sillenite Bi12AlO20 / r2SCAN / small-sphere absorption in water over the 400–700 nm range 0.63 μm²/μm³ / small-sphere absorption in water over the 700–1350 nm range 1.4 μm²/μm³
BaPt2Zn3 in P6/mmm, hexagonal / r2SCAN / small-sphere absorption in water over the 400–700 nm range 29 μm²/μm³ / small-sphere absorption in water over the 700–1350 nm range 4.9 μm²/μm³
BaSr3In4 in P4/mmm, tetragonal / r2SCAN / small-sphere absorption in water over the 400–700 nm range 28 μm²/μm³ / small-sphere absorption in water over the 700–1350 nm range 6.9 μm²/μm³
Y4SnPSe2 in P2/m, monoclinic / r2SCAN+rVV10 / small-sphere absorption in water over the 400–700 nm range 15 μm²/μm³ / small-sphere absorption in water over the 700–1350 nm range 9.5 μm²/μm³
Ca2RuPtSn4 in Amm2, orthorhombic / r2SCAN / small-sphere absorption in water over the 400–700 nm range 15 μm²/μm³ / small-sphere absorption in water over the 700–1350 nm range 7.1 μm²/μm³
Y8NSe4S3 in R-3m / r2SCAN / small-sphere absorption in water over the 400–700 nm range 37 μm²/μm³ / small-sphere absorption in water over the 700–1350 nm range 6.6 μm²/μm³
cubic quadruple perovskite PbMn7O12 / r2SCAN+U / small-sphere absorption in water over the 400–700 nm range 12 μm²/μm³ / small-sphere absorption in water over the 700–1350 nm range 17 μm²/μm³
V3AuC2 in P63/mmc, hexagonal / r2SCAN / small-sphere absorption in water over the 400–700 nm range 17 μm²/μm³ / small-sphere absorption in water over the 700–1350 nm range 3.7 μm²/μm³
MgAu4Zn5 in C2/m / r2SCAN / small-sphere absorption in water over the 400–700 nm range 10 μm²/μm³ / small-sphere absorption in water over the 700–1350 nm range 2.2 μm²/μm³
SrPd2Au in R-3m, rhombohedral / r2SCAN / small-sphere absorption in water over the 400–700 nm range 18 μm²/μm³ / small-sphere absorption in water over the 700–1350 nm range 4.3 μm²/μm³
Ba3Zn2Bi4 in C2/m, monoclinic / r2SCAN+rVV10 / small-sphere absorption in water over the 400–700 nm range 9.6 μm²/μm³ / small-sphere absorption in water over the 700–1350 nm range 2.1 μm²/μm³
Pd4Ga3Al in R3, rhombohedral / r2SCAN / small-sphere absorption in water over the 400–700 nm range 15 μm²/μm³ / small-sphere absorption in water over the 700–1350 nm range 5.8 μm²/μm³
Sc3Ru2Si3 in Cmcm, orthorhombic / r2SCAN / small-sphere absorption in water over the 400–700 nm range 13 μm²/μm³ / small-sphere absorption in water over the 700–1350 nm range 5.6 μm²/μm³
SrRh2Sb2 in C2/m, monoclinic / r2SCAN / small-sphere absorption in water over the 400–700 nm range 20 μm²/μm³ / small-sphere absorption in water over the 700–1350 nm range 7.2 μm²/μm³
Y2ScGa2 in P4/mbm, tetragonal / r2SCAN / small-sphere absorption in water over the 400–700 nm range 24 μm²/μm³ / small-sphere absorption in water over the 700–1350 nm range 5.1 μm²/μm³
ScCu3 in Pm-3n / r2SCAN / small-sphere absorption in water over the 400–700 nm range 14 μm²/μm³ / small-sphere absorption in water over the 700–1350 nm range 1.4 μm²/μm³